Calculated properties

Within DFT (r2SCAN), Au₄Ti [I4/m, no. 87] is found to have a lattice parameter a of 6.533 angstrom and a cell parameter along the c axis of 3.971 angstrom. In the lab, it shows a = 6.46, c = 3.975 Å (D1a).
Sb substituting for Pd in δ-Pd2Al3 [P-3m1] (1 in 12) was studied in DFT (r2SCAN) (remark: doubtful: the k-mesh, or the interpolation on it, may be too coarse), where its lattice parameter a equals 4.275 angstrom and its cell parameter along the c axis equals 5.173 angstrom.
MgPb₄Se₅ [C2/m, no. 12] was studied in hybrid DFT (HSE06), where its lattice parameter a equals 7.376 angstrom, its b-axis length equals 4.258 angstrom and its cell parameter along the c axis equals 17.73 angstrom.
Cd substituting for Ag (5-fold site) in Ag2HPO4 [P3112] (1 in 6) was studied in DFT (r2SCAN), where its lattice parameter a equals 6.344 angstrom, its cell parameter along the c axis equals 8.345 angstrom, its ⟨dNN⟩ (dopant site, 2-fold coordination) equals 2.289 angstrom and its relative change in volume per atom equals 1.488 %.
Within DFT-PBEsol, Al incorporated on the Ta sublattice (AlTa) in MAX-phase CGaTa₂ (1 in 16) is found to have a lattice parameter a of 3.087 angstrom, a cell parameter along the c axis of 13.52 angstrom, a ⟨dNN⟩ (dopant site, 3-fold coordination) of 2.113 angstrom and a relative change in volume per atom of -0.422 %.
Within DFT (r2SCAN), Sb₂TiV₅ [P4̄m2, no. 115] is found to have a lattice parameter a of 4.959 angstrom and a cell parameter along the c axis of 4.947 angstrom.
Se incorporated on the S sublattice (SeS) (site 1 of 2) in ordered CuAlS₁.₅Te₀.₅ [C2, no. 5] (1 in 12) was studied in DFT (r2SCAN), where its lattice parameter a equals 12.12 angstrom, its b-axis length equals 5.497 angstrom, its cell parameter along the c axis equals 5.508 angstrom, its ⟨dNN⟩ (dopant site, 4-fold coordination) equals 2.414 angstrom and its relative change in volume per atom equals 1.065 %.
Within DFT (r2SCAN), Y substituting for Hf (site 2 of 3) in Hf3TaAl2C2 [P3m1] (1 in 12) is found to have a lattice parameter a of 3.229 angstrom, a cell parameter along the c axis of 14.30 angstrom, a ⟨dNN⟩ (dopant site, 3-fold coordination) of 2.413 angstrom and a relative change in volume per atom of 1.711 %.
NaHgPbSb [F-43m] was studied in DFT (r2SCAN), where its lattice parameter a equals 7.696 angstrom.
Within rVV10, Sb substituting for Se in Ge2SSe [P3m1] (1 in 9) is found to have a lattice parameter a of 3.780 angstrom, a cell parameter along the c axis of 7.953 angstrom, a ⟨dNN⟩ (dopant site, 3-fold coordination) of 2.741 angstrom and a relative change in volume per atom of 0.046 %.
Within DFT (r2SCAN), Au incorporated on the Mg sublattice (AuMg) in HfMgN₂ [I4₁/amd, no. 141] (1 in 8) is found to have a lattice parameter a of 4.393 angstrom, a cell parameter along the c axis of 9.379 angstrom, a ⟨dNN⟩ (dopant site, 6-fold coordination) of 2.395 angstrom and a relative change in volume per atom of 2.269 %.
Within DFT (r2SCAN), Au₁₅Ca₁₂Ga [R3̄, no. 148] is found to have a lattice parameter a of 13.85 angstrom and a cell parameter along the c axis of 11.75 angstrom.